First-principles data

compound; space group; case; functional; result
fcc Cu; -; +1% uniaxial strain along [110]; EAM (force field); "energy relative to the unstrained cell 0.464 meV/atom; uniaxial stress, positive in tension 1.240 GPa"
α-GeTe; R3m; -1.6% biaxial strain in the (10-10) plane; PBEsol; "energy relative to the unstrained cell 1.712 meV/atom; mean in-plane stress, positive in tension -0.646 GPa"
hexagonal GaTe; P63/mmc; -1.2% uniaxial strain along [1-100]; r²SCAN+D3(BJ); "energy relative to the unstrained cell 1.036 meV/atom; uniaxial stress, positive in tension -0.911 GPa"
Z phase (TaCrN); -; -1.5% biaxial strain in the (001) plane; MACE-MPA-0 (machine-learned potential); "energy relative to the unstrained cell 9.629 meV/atom; mean in-plane stress, positive in tension -9.714 GPa"